{"formula": "clean (0001) surface of ruthenium", "case": "surface Ru atom (bonded to H and 9 Ru, and to C of the adsorbate; 0.1 Å above the adsorbate-free surface's top heavy atom; one of 2 alike) beside the adsorbed product of the step Me* → CH2* + H* (earlier: Me is adsorbed alone), coverage 0.99 per nm²", "xc": "r2SCAN+rVV10", "remark": "the product may have lower forms", "d(Ru–H) [Å]": 1.84, "shortest Ru-Ru bond distance [Å]": 2.62, "longest Ru-Ru bond distance [Å]": 2.80, "bond length between surface Ru and adsorbate C [Å]": 2.06}
{"formula": "Ir(111)-(2×2)-O (θ = 1/4, fcc sites)", "case": "Ru atom (bonded to H and 10 C) of intact adsorbed RuCp2, coverage 0.98 per nm²", "xc": "r2SCAN+rVV10", "remark": "partly dissociated, with a bond stretched by over 18%", "d(Ru–H) [Å]": 1.80, "shortest Ru–C bond length [Å]": 2.17, "d_max(Ru–C) [Å]": 2.21, "height above the topmost non-hydrogen atom of the adsorbate-free surface [Å]": 2.7}
{"formula": "pristine RuAl(110)", "case": "surface Ru atom (bonded to H, 6 Al and 4 Ru, and to Si of the adsorbate; 0.1 Å above the adsorbate-free surface's top heavy atom; one of 2 alike) beside reacted SiH2Cl2 (split into ClSi (on Ru), 2 × H (on Ru) and Cl (on Al and Ru)), coverage 1.00 per nm²", "xc": "r2SCAN+rVV10", "remark": "other products may be lower", "d(Ru–H) [Å]": 1.76, "shortest Ru–Al bond length [Å]": 2.57, "d_max(Ru–Al) [Å]": 2.67, "shortest Ru-Ru bond distance [Å]": 2.96, "longest Ru-Ru bond distance [Å]": 3.06, "bond length between surface Ru and adsorbate Si [Å]": 2.25}